DFT results

1. orthorhombic O3PbZr, N(i) center, Δμ_i = 0 for all elements, relative to the elemental phases: HSE06 (remark: a lower state may be missing; not checked against measurements) formation energy with the Fermi level at midgap 3.30 eV, energetically most favorable charge state, Fermi level halfway between VBM and CBM -1 e, E_f(q = +3, E_F = E_VBM) -0.68 eV, E_f(q = 0, E_F = E_VBM) 3.54 eV, E_f(q = -1, E_F = E_VBM) 5.26 eV
2. outward diffusion of N at the Ru(10-10) surface, the most weakly bound atom of an adsorbed layer of 4.3 N atoms/nm² (3 per cell), with the others left on the surface, from its most stable site up to 2.15 Å deep to that on the surface: BEEF-vdW on rescaled rev-vdW-DF2 geometries (remark: not checked against measurements) overall energy barrier without zero-point correction 0.02 eV
3. clean Cu(111), band of the symmetric Mo-Cl stretch of Cl bonded to Cu and Mo (one mode per cell) at the reacting site after the step MoO2Cl2 → MoOCl2* + O*, simulation cell of 0.9 nm²: rev-vdW-DF2 (remark: the product may have lower forms) average length of the stretching bonds 2.313 Å
4. AlN, Ca(Al)–V(N) complex, lowest formation energy configuration for each q: HSE06 (remark: not checked against measurements) ΔE_f (q = +2, E_F = E_VBM) at a hydrostatic volume change ΔV/V_0 = -1.5% 256 meV, ΔE_f (q = +2, E_F = E_VBM) at a hydrostatic volume change ΔV/V_0 = +1.5% -262 meV, ΔE_form (-2% biaxial strain, (001) plane, q = +2, E_F at VBM) 258 meV, ΔE_form (+2% biaxial strain, (001) plane, q = +2, E_F at VBM) -347 meV, ΔE_form (-1% strain, uniaxial stress ∥ [100], q = +2, E_F at VBM, most stable orientation) 37 meV, ΔE_form (+1% strain, uniaxial stress ∥ [100], q = +2, E_F at VBM, most stable orientation) -59 meV